DFT results

formula  system  theory  molybdenum Bader net charge at a total defect charge of +3 [e]  molybdenum Bader net charge at a total defect charge of +2 [e]  molybdenum Bader net charge at a total defect charge of +1 [e]  molybdenum Bader net charge at a total defect charge of 0 [e]
zincblende zinc(II) sulfide  Mo interstitial  r²SCAN  1.32  1.05  0.78  0.54